[r2SCAN+rVV10 on rescaled rev-vdW-DF2 geometries] Ni/Si-terminated NiSi(010) with one Ni atom 5.0 Å below the surface replaced by Ga, axis convention b < a < c (remark: the same calculation in rev-vdW-DF2 missed its lab check on pure metals): substitution energy of Ga for Ni (Ga referenced to gas-phase GaH3 minus 3/2 H2, Ni to ferromagnetic bulk Ni) = 0.98 eV
[RPBE-D3//r2SCAN+rVV10] MeOH adsorbed on α-cristobalite SiO2(101) with 4.9 Cl per nm², coverage 0.61 × 10¹⁴ cm⁻², molecular state (remark: not checked against measurements): adsorption energy (negative if bound) = -0.27 eV
[PBEsol on HSE06 geometries] α-alumina (R-3c), Ru substituting for Al, charge +2, spin 3/2, about C3 symmetry, nucleus: Al with 6 O at 1.84 to 1.96 Å, 3.33 Å from the atom with the most spin, mean of 3 alike: aluminum-27 nuclear quadrupole coupling eQV_zz/h = -2.16 MHz, Voronoi spin population of the atom = 0.006 electrons
[r2SCAN on HSE06 geometries] bixbyite indium oxide, defect pair of Ga substituting for In and Mg substituting for In, charge 0, spin 1/2, on the In site with 6 O at a mean 2.18 Å and the In site with 6 O at a mean 2.19 Å, about C1 symmetry, nucleus: O with 1 Mg at 2.09 Å and 3 In at 2.18 to 2.29 Å, 2.58 Å from the atom with the most spin (remark: a lower, rearranged state exists): quadrupolar coupling constant χ of oxygen-17 = 2.14 MHz, Voronoi spin population of the atom = 0.189 electrons
[r2SCAN+rVV10//rev-vdW-DF2] the reaction Al(CH3)2Cl* → Al(CH3)Cl* + CH3* on Al/Co-terminated CoAl(110) precovered with 6.6 CO per nm², 0.91 nm² cell (remark: the same calculation in rev-vdW-DF2 missed its lab check on clean surfaces' barriers; the saddle has no imaginary mode on a rigid slab; the layer rearranges into a higher form than its reference, and a lower one may exist; the slab's lower magnetic state isn't used; it binds differently on the clean surface): transition-state destabilisation relative to the clean surface, both energies referenced to the gas (positive = less stable) = 0.52 eV
[r2SCAN with HSE06 band edges] InAl3P4 (P-43m), I on P's site, an ordered alloy, in the growth that favours it most, with chemical potentials relative to the elements of -1.06 eV for I and -0.73 eV for P (remark: not converged with the cell's size; not checked against measurements): defect formation energy at the valence band maximum (q = +2) = -0.16 eV, defect formation energy at the valence band maximum (q = +1) = 1.88 eV, defect formation energy at the valence band maximum (q = 0) = 3.80 eV, formation energy with the Fermi level at midgap = 2.24 eV
[r2SCAN] Ti3SiC2 (P63/mmc), Re migration by the vacancy mechanism, on Si's site, paired with a vacancy of Si: Bader charge of Re in the lowest-energy configuration = -1.21 e, m_Re, lowest-energy state = 0 μB, ground-state relaxation volume = 5.3 Å^3, minimum Re-Ti distance in the ground state = 2.74 angstrom, minimum Re-Si distance in the ground state = 2.75 angstrom
[HSE06] cubic magnesium oxide (MgO) (Fm-3m), defect pair of B substituting for Mg and the O vacancy, charge +2, spin 1/2, about Cs symmetry, nucleus: O with 6 Mg at 2.05 to 2.12 Å, 2.1 Å from the atom with the most spin, mean of 2 alike: ¹⁷O principal hyperfine coupling constant (smallest in magnitude) = -17.1 MHz, ¹⁷O A-tensor eigenvalue of intermediate magnitude = -17.1 MHz, largest-magnitude principal value of the ¹⁷O hyperfine tensor = -27.9 MHz, core correction A1c to the ¹⁷O Fermi-contact hyperfine coupling = 2.52 MHz
[PBE0-D3(BJ)//ωB97X-D3(BJ)] gaseous AsCl2(OiPr), name: dichloro(isopropoxy)arsine (remark: not checked against measurements): vertical IP = 10.29 eV, EA_ad = 1.36 eV, anion vertical detachment energy = 3.40 eV
[r2SCAN] tetragonal niobium trialuminide (NbAl3) (I4/mmm), Mn impurity, rich limits from the elemental reference phases or the onset of spontaneous vacancy formation, neglecting secondary compound phases (remark: this method missed its lab check): activation energy for Al-vacancy-mediated diffusion at equilibrium under Nb-rich conditions, referenced to the most stable site = 3.05 eV, Q (V_Al mechanism, equilibrium, Al-rich, from the most stable site) = 5.01 eV
[HSE06] cubic ordered In0.75Al0.25As (P-43m), Sc substituting for Al, atomically ordered alloy, each species in equilibrium with its pure elemental phase (remark: a hybrid suits this metal reservoir poorly; not checked against measurements): formation energy with the Fermi level at midgap = -0.73 eV, equilibrium charge state for a mid-gap Fermi level = 0.00 e, defect formation energy at the valence band maximum (q = 0) = -0.73 eV
[RPBE//r2SCAN+rVV10] (100) surface of Si0.5Ge0.5 in the 2×1 reconstruction with one H at each end of every dimer, etch step H2O2(g) → H2O (near the surface, with no covalent bond to it) + O (on the site's neighbour Ge and a further Ge), with the surface's Ge-Ge parted (the first reaction of H2O2 near the Si-Ge back bond of (*Ge)(*GeH)(*Si)SiH), near the site: one Ge that starts bonded to Si at 2.40, Ge at 2.43, Ge at 2.45 and Ge at 2.45 Å, 1.22 nm² cell (remark: not checked against measurements; a structure isn't fully relaxed; one random arrangement of the alloy): ΔE (separated reactants → product) = -1.27 eV
[HSE06 on r2SCAN geometries] amorphous InGaO_x (In/Ga = 1/1), In atom (bonded to 6 O at 2.03 to 2.30 Å), non-defective cell, melt-quench realization 6 (remark: such values missed their lab check, which had only other elements; a learned potential made the glass): ¹¹⁵In NQCC (C_Q) = -252 MHz
[r2SCAN] amorphous In-Ga-Zn oxide (In:Ga:Zn = 2:3:1), Ga atom (bonded to 4 O; 3.59 Å from the defect) at an O vacancy with one H 2.9 Å away (charge -1; as H on metal; the missing O was bonded to 1 In and 2 Ga; the metals nearest to the vacant site are Ga at 1.4 Å, Ga at 1.6 Å, In at 2.2 Å, Ga at 2.8 Å and Ga at 3.5 Å) (remark: not checked against measurements; a learned potential made the glass; metals trap two of the electrons, and in HSE06 such forms are almost never as stable as charge +1; without the cell's charged background, about 0.2 eV higher per unit of positive charge; with the core hole its sign may differ): initial-state contribution to the Ga 1s binding energy shift from the average over Ga atoms in the defect-free film = 0.04 eV, change in the atom's initial-state Ga 1s binding energy on introducing the defect = 0.03 eV
[HSE06] fluorite calcium fluoride, P substituting for F: P off-site displacement, q = +2 = 2.88 angstrom
[rev-vdW-DF2] CH3CH(CH3)OH on N(CH3)2-precovered Mo(110) (4.5 N(CH3)2/nm²), 1.12 nm² of surface per periodic cell (remark: this method missed its lab check on clean surfaces): adsorption energy E_ads (negative = bound) = -0.33 eV
[r2SCAN on HSE06 geometries] rutile (titanium dioxide), Mo substituting for Ti, charge -1, spin 3/2, about D2h symmetry, nucleus: O with 3 Ti at 1.93 to 2.02 Å, 3.48 Å from the atom with the most spin, mean of 4 alike (remark: in a test radical the isotropic part was over 25% off the all-electron value): isotropic part of the ¹⁷O hyperfine tensor = -0.24 MHz, anisotropic ¹⁷O hyperfine coupling constant b (A∥ = a + 2b) = -0.22 MHz
[r2SCAN] F-43m InAs host with zirconium incorporated at 3.12% of the indium lattice positions (5.6×10²⁰ cm⁻³), periodic array of neutral dopants, at the undoped r2SCAN+rVV10 lattice, site symmetry 222, no spin-orbit coupling (remark: not checked against measurements; another form is close in energy, and other methods may prefer it; dopant states pin the Fermi level, so the carrier count is an estimate): band-center energy of the second-lowest Zr d level in the majority-spin conduction band, referenced to the VBM = 1.47 eV, bottom of the second-lowest majority-spin Zr d level in the conduction band above the valence band edge = 1.42 eV, E_top(second-lowest Zr d level, majority spin, in CB) − E_VBM = 1.55 eV, filling of the second majority-spin Zr d level counted up from the lowest, in the conduction band = 0.0 %, fraction of the second-lowest majority-spin Zr d conduction-band state localized on Zr = 59 %
[LAK on r2SCAN geometries] amorphous Ga2O3, O atom (bonded to 3 Ga; 3.78 Å from the defect) at an O vacancy with one H 2.9 Å away (charge -1; as H on metal; the missing O was bonded to 3 Ga; the metals nearest to the vacant site are Ga at 1.3 Å, Ga at 1.6 Å, Ga at 2.6 Å, Ga at 3.5 Å and Ga at 3.5 Å) (remark: such values missed their lab check; a learned potential made the glass; metals trap two of the electrons): ¹⁷O QCC (C_Q) = 4.62 MHz
[PBEsol on rescaled r2SCAN geometries] orthorhombic titanium disilicide (TiSi2) (Cmcm), V_Ti–P complex, P adjacent to 8 Si (remark: not checked against measurements; the lowest interstitial has a host atom off its site, which may take a high barrier to reach; in the undisturbed crystal it would dissolve less, bind to vacancies more strongly and perhaps move faster): interstitial P–vacancy binding energy without zero-point correction (positive = attractive) = 3.03 eV, trapping energy of interstitial phosphorus at the vacancy (positive if trapping is favourable, including r2SCAN zero-point energy) = 3.03 eV
[r2SCAN with HSE06 band edges] InAlP2 (P-4m2), Sb on Al's site: (+2/+1) CTL above the VBM = 0.86 eV, (+2/+1) CTL below the CBM = 1.40 eV, (+1/0) CTL above the VBM = 1.27 eV, (+1/0) CTL below the CBM = 0.99 eV, (0/-1) CTL above the VBM = 2.10 eV, (0/-1) CTL below the CBM = 0.16 eV
[PBEsol] wurtzite gallium nitride (P63mc), Fe interstitial, charge state +2, 4 unpaired electrons: d_Fe–N (3 nearest N) = 1.91 angstrom, k_stretch(Fe–N) for the 3 nearest N atoms = 9.2 eV/Å², d_Fe–Ga (3 nearest Ga) = 2.38 angstrom, k_stretch(Fe–Ga) for the 3 nearest Ga atoms = 7.5 eV/Å², interatomic distance r between Fe and its 4th–6th closest Ga atoms = 2.49 angstrom, Fe–Ga stretching force constant for the 4th to 6th nearest Ga atoms = 4.9 eV/Å²
[transition-state theory with Eckart tunneling on ωB97M-V//ωB97X-D3(BJ)] gas-phase reaction InCp + HI = InI + CpH (remark: this method missed its lab check on rates): log10 of the bimolecular rate constant in cm³/(molecule·s) at 100 °C (high-pressure limit) = -19.4, log10 of the bimolecular rate constant in cm³/(molecule·s) at 200 °C (high-pressure limit) = -18.0, log10 of the bimolecular rate constant in cm³/(molecule·s) at 300 °C (high-pressure limit) = -17.1, log10 of the bimolecular rate constant in cm³/(molecule·s) at 400 °C (high-pressure limit) = -16.4
[r2SCAN on r2SCAN+rVV10 geometries] uncovered (111) face of rhodium, surface Rh atom (bonded to 9 Rh, and to Cl of the adsorbate; 0.1 Å above the adsorbate-free surface's top heavy atom; one of 4 alike) beside intact adsorbed MoCl5, coverage = 1.01/nm2 (remark: includes a rearrangement of the slab): ground-state QTAIM charge of Rh = 0.06 e, q_Bader(Rh) with the core hole (hole charge included) = -0.06 e
[r2SCAN+rVV10] β-phase Si3N4 (0001) surface with areal densities of 6.0 NH2/nm² and 6.0 NH/nm², band of the rock of SiH3 bonded to N (mixed with the bend of NH bonded to two Si; one mode per cell) at the reacting site after the step N-H* + SiH3(NiPr2) → N-SiH3* + HNiPr2, cell covering 1.5 square nanometres (remark: the product may have lower forms): participation of the named motion in the band = 79 %
[r2SCAN-D4/SMD//B3LYP-D4 with 12 explicit outer waters] reaction [Ca(H2O)8]²⁺ + SO4²⁻ ⇌ [Ca(SO4)(H2O)7] + H2O in aqueous solution, ligand, in any protonation state: sulfate (remark: the same calculation in ωB97M-V/SMD missed its lab check; the method's mean absolute error on like measurements is 2.9 log units): log stability constant (log₁₀ K) at 25 °C = 4.7
[rev-vdW-DF2//r2SCAN+rVV10] GaMe3 adsorbed on fluorinated hexagonal La2O3(0001), with 15.0 F per nm², coverage 0.83 × 10¹⁴ cm⁻², molecular state (remark: not checked against measurements; one of several forms of this termination; the surface is metastable, as it has a lower form): adsorption energy (negative if bound) = -0.75 eV
[PBEsol ΔSCF on r2SCAN geometries] Mo(110)-electrode/monoclinic HfO2(010)/Mo(110)-electrode structure, O atom (bonded to 3 Hf at 2.06 to 2.08 Å; 2.5 Å from the defect's centre; 3.5 Å into the monoclinic HfO2(010) from the electrode's outer plane) at an O vacancy (4.0 Å into the monoclinic HfO2(010) from the electrode's outer plane) in a stack (remark: atoms' shifts narrowly missed their lab check; one small model of the interface; the shift's zero is unsure by a few tenths of an eV): binding-energy shift of the O 1s photoelectron line from its mean position in defect-free m-HfO2(010) at 3–5.5 Å from the metal = -0.18 eV, initial-state part of the O 1s XPS chemical shift, measured from the mean line position 3–5.5 Å away from the metal in (010)-oriented monoclinic HfO2 with the defect absent = 0.06 eV, O 1s final-state shift relative to the mean line of defect-free monoclinic HfO2(010) between 3 and 5.5 Å from the metal = -0.24 eV
[ωB97M-V//ωB97X-D3(BJ)] gas-phase dissociation SbCl3(PMe3)⁺ (in loosely held pieces) → SbCl3 + PMe3⁺ (remark: not checked against measurements): 0 K dissociation energy = 0.64 eV
[r2SCAN on r2SCAN+rVV10 geometries] uncovered (0001) face of cobalt, surface Co atom (bonded to 9 Co, and to Al and Cl of the adsorbate; 0.1 Å above the adsorbate-free surface's top heavy atom) beside the adsorbed product of the step AlCl3 → AlCl2* + Cl*, coverage = 1.19/nm2 (remark: the product may have lower forms): ground-state QTAIM charge of Co = -0.08 e, q_Bader(Co) with the core hole (hole charge included) = -0.14 e, ground-state local spin moment of Co = 1.77 μB, on-site spin magnetic moment μs of Co (XPS final state, with core hole) = 0.43 μB
[r2SCAN+rVV10//rev-vdW-DF2] the reaction Al(C2H5)2* → Al(C2H5)* + C2H5* on Al/Cu-terminated η2-CuAl(001) (axes b < c < a) (remark: the same calculation in rev-vdW-DF2 missed its lab check): activation barrier relative to the adsorbed reactant = 0.45 eV
[HSE06 on r2SCAN geometries] amorphous GaZnO_x (Ga/Zn = 1/1), O atom (bonded to 2 Ga and 2 Zn; 3.59 Å from the defect) at an O vacancy (charge 0; the missing O was bonded to 1 Ga and 2 Zn; nearest metals Zn at 1.4 Å, Ga at 1.7 Å, Zn at 1.9 Å, Ga at 3.1 Å and Ga at 3.4 Å) (remark: such values missed their lab check; a learned potential made the glass): ¹⁷O QCC (C_Q) = 2.57 MHz